LDA predicts that ε-Cu₃Sn (space group Pmmn) (biaxial ε_∥ = +0.75%, (001) plane) has a density of states N(E) averaged over approximately E_F ± 0.2 eV of 0.257 states/eV per atom, a strain-induced change in total energy of 0.617 meV/atom and an avg. in-plane stress (+ = tension) of 1.211 GPa.
PBEsol gives rhombohedral ErZrC₂ (space group R3̄m) a magnetization M of 0.72 μB per atom.
PBE gives rhombohedral Sc₃AlO₆ (space group R3) a volumetric mass density of 3.868 g/cc, an average distance from each atom to its closest neighbor of 1.990 angstrom, an a of 5.238 angstrom, a c-axis length of 13.97 angstrom and a mean distance d_avg of the 6 nearest atoms from the Sc site of 2.141 angstrom.
LDA gives orthorhombic Pb₂Cd₂SeTe₃ (space group Pmmm) (remark: doubtful) a density of states N(E) averaged over approximately E_F ± 0.2 eV of 0.212 states/eV per atom.
HSE06@PBE gives monoclinic SnSi₅C₆ (space group Cm) (+2.4% biaxial strain in (001), no Poisson relaxation) a calculated minimum vertical band gap of 2.107 eV.
PBEsol predicts that rhombohedral CuInCr₂Se₆ (space group R3) has a density of states N(E) averaged over approximately E_F ± 0.2 eV of 0.398 states/eV per atom, a spin polarization P close to the Fermi level of 55.05 % and a max. atomic spin moment m_s of 2.423 Bohr magnetons.
PBEsol+D3 predicts that triclinic Bi₃As₅O₁₂ (space group P1) has a conduction-band effective mass of 1.26 m_e.
PBEsol gives orthorhombic Hf₂ZrTiO₈ (space group Pmm2) (at 1.5 GPa) a hole eff. mass (directional harmonic avg.) of 1.601 m_e.
WC gives rhombohedral ZnPtF₆ (space group R3̄) (under uniaxial strain of +1% in the [112̄0] direction) (remark: doubtful) a hole eff. mass (directional harmonic avg.) of 3.256 m_e.
PBE predicts that tetragonal Li₂ZnOSe (space group P4/mmm) (under uniaxial strain of +2.4% in the [100] direction) (remark: without LO-TO splitting) has a top zone-centre optical mode of 500 cm-1.
When BiFeO3 (R3c) at ambient pressure is measured, the ordered moment is 3.8 μB (for Fe, approximate). PBEsol gives rhombohedral BiFeO3 (space group R3c) (at 2.5 GPa) a max. atomic spin moment m_s of 3.355 Bohr magnetons.
PBE predicts that cubic ordered Ga₀.₅Al₀.₅ (space group Pm3̄m) (remark: doubtful: it includes the strain energy of another functional's geometry) has a ΔE (vs. Cmmm phase) of 53.70 meV/atom.